formula	system	method	remark	log10 of the rate constant of the reaction from the adsorbed state in s⁻¹ (250 °C)
m-HfO2(-111) with surface hydroxyls present as bridging OH (2.3 nm⁻²) and terminal OH (2.3 nm⁻²)	reaction Hf(NMe2)4 → Hf(NMe2)3* + NMe2* (Hf(NMe2)4 = tetrakis(dimethylamido)hafnium) at a full inhibitor layer of (dimethylamino)trimethylsilane (bound by SiMe3(NMe2) + H* → SiC3H9* + C2H7N; 3.1 per nm²), at a gas pressure of 10 Pa, in a 1.31 nm² simulation cell	transition-state theory on rev-vdW-DF2//r2SCAN+rVV10	not checked against measurements; from a constrained structure, not a true saddle; with estimated vibrations	-40.8